single Ir atom adsorbed on monolayer MoS$_{2}$
functional: r2SCAN+rVV10
shortest distance to an S atom at the most stable adsorption site: 2.21 Å
height h at the preferred adsorption site, above the top atom of the clean surface: 1.14 Å
Bader charge at the lowest-energy site: 0.20 e
abs(m$_{s}$) of the adatom from Hirshfeld partitioning, lowest-energy adsorption site: 0.57 μB